When Ge substituting for Si (8-fold site) in Nb5Si4 (P63/mcm) (1 in 16) is calculated with r²SCAN, the substitution energy is 0.64 eV.
We ran r²SCAN on the (001) surface of Sr5Se4Te (I4/m) (9.4 Å film) and found that its electron affinity is 2.04 eV.
When the (001) face of KHgS (C2/m, #12) (slab thickness = 14.2 Å) is calculated with optB88-vdW, the electron affinity is 2.27 eV.
When a nanosheet of CoTeBr (Pmmn, #59) (1-layer) is calculated with HSE06, the computed band gap is 0.00 eV.
When Tl$_{2}$HgSe$_{2}$ (Pbam, #55) is calculated with mBJ (remark: doubtful), the electron effective mass is 0.33 electron masses.
We ran AM05 on a substitutional Hg impurity at the Al site in purple plague (AuAl$_{2}$) (Fm-3m, #225) (on 1 of 16 sublattice sites) and found that its density of states within about 0.4 eV of the Fermi level is 0.298 states/eV per atom.
We ran PBEsol on Ti$_{4}$NO (I4$_{1}$md, #109) (remark: doubtful: the cell is unstable against strain in DFT) and found that its elastic constant C11 is 401.1 GPa, its elastic constant C12 is 111.9 GPa, its elastic constant C13 is 110.4 GPa, its elastic constant C33 is 424.1 GPa and its elastic constant C44 is 151.7 GPa.
We ran MACE-MPA-0 (machine-learned potential) on BaCu$_{2}$In (P6$_{3}$/mmc, #194) and found that its bulk modulus is 38 GPa.
When Ni$_{6}$Cu$_{2}$SnPb$_{11}$ (Pm, #6) is calculated with SOGGA (remark: doubtful: it includes the strain energy of another functional's geometry), the formation energy is 0.10 eV per atom.
We ran HSE06 on TiMo (Pmmn, #59) and found that its density of states within about 0.2 eV of the Fermi level is 0.695 states/eV per atom.
When the (100) surface of In3Se2 (Fdd2) (12.1 Å film) is calculated with LDA (remark: doubtful: it includes the strain energy of another functional's geometry), the surface energy is 0.41 J/m².
When Sr$_{2}$Al$_{3}$ (Cmcm, #63) is calculated with r²SCAN, the bulk modulus is 30 GPa.
We ran r²SCAN on a neutral interstitial H atom in ScCoP (Pnma, #62) (supercell of 24 atoms) and found that its density of states within about 0.4 eV of the Fermi level is 0.614 states/eV per atom.
We ran PBEsol on a substitutional Hg impurity at the Al site in Cu$_{4}$Al (P2$_{1}$3, #198) (on 1 of 8 sublattice sites) and found that its density of states within about 0.4 eV of the Fermi level is 0.311 states/eV per atom.
When B substituting for C in Ti6C2O (P42/mnm) (12.5% B) is calculated with HSE06, the density of states within about 0.4 eV of the Fermi level is 0.394 states/eV per atom.
We ran PBEsol on a neutral interstitial H atom in TiSi$_{2}$C$_{3}$ (P3m1, #156) (supercell size: 54 atoms, reference: pure elements) and found that its formation energy is 0.52 eV.